| Compound | Case | Functional | Remark | Average adsorption energy E_ads per NH₃ molecule, referenced to the clean slab (negative if favourable) [eV] |
|---|---|---|---|---|
| t-ZrO₂ (100) slab in vacuum (P42/nmc, 8 cation layers) | NH₃ adsorbed on both surfaces at 1 per 37 Å² each, indexed to lattice parameters 3.6, 3.6 and 5.2 Å | one-shot HSE06 on r²SCAN+rVV10 orbitals and geometries | not checked against measurements; it may have no barrier to the lower form; rough, as the bare film leaves this phase; only metastable | -0.474 |